Computed values

## CrMg₂O₄ (Fd3̄m), (100) face
r2SCAN results
remark: may be polar
surface formation energy: 1.89 J m⁻²